Calculated properties

According to r2SCAN meta-GGA, an O atom (of a hydroxyl; neighbours Ga at 1.83 Å (which has 4 O); H at 0.969 Å; 0.97 Å from the defect) at interstitial H (charge -1; as a hydroxyl; nearest metals Ga at 2.3 Å, Ga at 2.8 Å, In at 3.3 Å, In at 3.3 Å and In at 3.6 Å) in a-InGaZnO4 (cooling rate 270 K/ps) (remark: not checked against measurements; a learned potential made the glass; metals trap two of the electrons, and in HSE06 such forms are almost never as stable as charge +1; without the cell's charged background, about 0.2 eV higher per unit of positive charge; with the core hole its sign may differ) has an initial-state ΔBE(O 1s) vs. the O mean in the defect-free film of -0.09 eV and an initial-state O 1s core-level shift (CLS) from the same atom's binding energy in the pristine structure of -0.06 eV.